Computed values

Compound & Space group & Case & Method & Result \\
\hline
MoAs2 & Cmc21 & (001)-plane biaxial strain: +1% & r2SCAN & longest distance from As to its first shell of neighbours 2.637 Å; strain normal to the (001) plane -0.710 % \\
Hg2Ge2PAs3 & C2 & (001)-plane biaxial strain: +1% & r2SCAN & longest distance from As to its first shell of neighbours 2.684 Å; strain normal to the (001) plane -0.683 % \\
WAs2 & Cmc21 & -0.5% uniaxial strain along [001] & r2SCAN & longest distance from As to its first shell of neighbours 2.614 Å; mean transverse strain 0.126 % \\
Sr3Ga2As4 & C2/m & +1% strain applied along the [010] axis & r2SCAN & longest distance from As to its first shell of neighbours 2.650 Å; mean transverse strain -0.004 % \\
Cs4Au2AsP & Amm2 & -0.8% strain applied along the [100] axis & HSE06 & longest distance from As to its first shell of neighbours 2.512 Å \\
In4PAsSb2 & Aem2 & - & r2SCAN & longest distance from As to its first shell of neighbours 2.666 Å \\
In7N2PAs4 & Imm2 & - & r2SCAN & longest distance from As to its first shell of neighbours 2.606 Å \\
AsS & C2/c & at 3 GPa & rev-vdW-DF2 & longest distance from As to its first shell of neighbours 2.284 Å; change in volume -12.87 % \\
CdSnAsSb & Cc & -1% strain applied along the [001] axis & r2SCAN & longest distance from As to its first shell of neighbours 2.665 Å; mean transverse strain 0.284 % \\
Ga6AlN3As4 & Imm2 & - & r2SCAN & longest distance from As to its first shell of neighbours 2.390 Å \\
Al2PAs & Pmn21 & +1.2% strain applied along the [010] axis & PBEsol & longest distance from As to its first shell of neighbours 2.469 Å; mean transverse strain -0.305 % \\
MgSn2As2 & Cmc21 & +2% strain applied along the [100] axis & PBEsol & longest distance from As to its first shell of neighbours 3.100 Å; mean transverse strain -0.885 % \\
Rb4K8SbAsBi2 & Imm2 & 2 GPa & PBEsol & longest distance from As to its first shell of neighbours 3.378 Å; change in volume -12.38 % \\
In3GaAs4 & Amm2 & (001)-plane biaxial strain: +3% & PBEsol & longest distance from As to its first shell of neighbours 2.716 Å; strain normal to the (001) plane -2.812 % \\
WAs & Cmcm & - & r2SCAN & longest distance from As to its first shell of neighbours 2.906 Å \\
Mg4SiGe3P2As6 & P1 & +0.75% strain applied along the [001] axis & r2SCAN & longest distance from As to its first shell of neighbours 2.646 Å; mean transverse strain -0.250 % \\